Simulation summary

When the (110) face of stannite-type ZnCu2SiTe4 (terminated by a half-occupied layer of Cu2Te2 over ZnSiTe2, from the bulk band edges) is calculated with hybrid DFT (HSE06), the ionisation energy is 5.31 eV.

We ran DFT (r2SCAN) on the (111) face of MgLa2O4 (Cmce) (terminated by Mg2O2 over O, from the bulk band edges) and found that its ionisation energy is 5.30 eV.

We ran r2SCAN+rVV10 on the (0001) face of BiMg3Sb (P3m1) (terminated by a half-occupied layer of Mg over Sb, from the bulk band edges) and found that its ionisation energy is 3.72 eV.

When the (011) face of TaNd3O7 (C222_1) (terminated by O over O, O and 2 O, from the bulk band edges) is calculated with DFT (r2SCAN) (remark: 4f levels left out), the ionisation energy is 6.21 eV.

When the (100) surface of K2BeF4 (Pnma) (ending in K (out of KF) over F (out of KF), K, 3 F, Be, Be, 3 F, K, KF, KF and K, from the bulk band edges) is calculated with DFT (r2SCAN), the ionisation energy is 7.11 eV.

When the (001) face of cobaltite (cobalt sulfarsenide) (terminated by As over Co, from the bulk band edges) is calculated with DFT (r2SCAN), the ionisation energy is 5.65 eV.

We ran hybrid DFT (HSE06) on the (100) surface of Ba3GeO5 (P4/ncc) (ending in Ba over O, from the bulk band edges) and found that its ionisation energy is 4.00 eV.

When the (010) face of MgH6S4O16 (P2_1/c) (terminated by 2 H (out of H2O) over O (out of H2O) and O, from the bulk band edges) is calculated with hybrid DFT (HSE06), the ionisation energy is 9.29 eV.

We ran DFT (r2SCAN) on the (10-10) face of T2-Al2MgC2 (terminated by a half-occupied layer of Mg over AlC, from the bulk band edges) and found that its ionisation energy is 3.41 eV.

We ran r2SCAN+rVV10 on the (10-1) surface of MnTe2S6 (C2/m) (ending in S over Te, from the bulk band edges) and found that its ionisation energy is 5.20 eV.

We ran r2SCAN+rVV10 on the (110) face of In2Ag2Te3S (C2) (terminated by S over In, from the bulk band edges) and found that its ionisation energy is 5.54 eV.

When the (001) face of HfTiO4 (hafnium titanate) (I-4m2) (terminated by O over Ti, from the bulk band edges) is calculated with hybrid DFT (HSE06), the ionisation energy is 7.66 eV.

We ran hybrid DFT (HSE06) on the (111) face of cuprite-type silver oxide (terminated by O over 4 Ag, from the bulk band edges) and found that its ionisation energy is 5.67 eV.

When the (010) face of thortveitite-type scandium disilicate (terminated by Sc over 2 O, from the bulk band edges) is calculated with DFT (r2SCAN), the ionisation energy is 6.57 eV.

When the (110) face of Mg2TeS (I-42d) (terminated by Mg over TeS, from the bulk band edges) is calculated with hybrid DFT (HSE06), the ionisation energy is 6.39 eV.

When the (001) face of LiGaBr4 (lithium tetrabromogallate) (P2_1/c) (terminated by Br over Br and Li, from the bulk band edges) is calculated with r2SCAN+rVV10, the ionisation energy is 7.39 eV.